First-principles data

ZnO(10-10) (wurtzite), fluorinated, 11.9 F per square nanometre, Cl atom (bonded to 2 Zn of the surface) of reacted HCl (split into Cl (on Zn) and H (on O)), coverage = 0.75/nm2 by r2SCAN ΔSCF on r2SCAN+rVV10 geometries (remark: not checked against measurements; the surface is metastable, as it has a lower form; other products may be lower) -> Cl 2p3/2 BE shift (reference: Cl attached to H in HCl vapor) -1.67 eV, Cl 2p3/2 CLS in the initial-state approximation, relative to Cl bonded to H in isolated HCl molecules 0.88 eV, electronic relaxation part of the chlorine 2p3/2 XPS shift, referenced to Cl attached to H in HCl vapour -2.55 eV
one Mn atom adsorbed on the Ag(111) slab with an applied equibiaxial tensile strain of 3% by r2SCAN+rVV10 -> minimum adatom–Ag distance at the TS of the lowest-barrier hop 2.59 angstrom, adatom z coordinate at the saddle point of the easiest hop, with the clean surface's topmost atom at z = 0 1.95 angstrom, Bader charge at the saddle point of the lowest-barrier hop 0.55 e, magnitude of the adatom's Hirshfeld magnetic moment (spin only) at the easiest hop's transition state 4.97 μB